Simulation summary

According to r2SCAN, Ga₂Fe₃Ca in P6/mmm has a shear modulus G of 49 GPa and an elastic modulus (E) of 125 GPa.

According to r2SCAN, YSiTe₃ in R3̄ has a shear modulus G of 11 GPa and an elastic modulus (E) of 27 GPa.